Simulation summary

## a-InGaZnO$_{4}$ with OH coverage of 6.9 nm⁻², surface Ga atom (bonded to H and 3 O; 1.0 Å below the adsorbate-free surface's top heavy atom) beside reacted B2H6 (split into B2H5 (on O) and H (on Ga)), at a coverage of 0.86/nm²
HSE06 ΔSCF on r2SCAN+rVV10 geometries results
remark: its lab check passed, but had no case like this; one small patch, and a learned potential made the glass; the surface is metastable, as it has a lower form; its calibration, in a metal, may not carry over; other products may be lower
Ga 2p3/2 XPS peak position on a binding-energy scale zeroed at the adsorbate-free surface's vacuum level and calibrated with one measured line: 1122.07 eV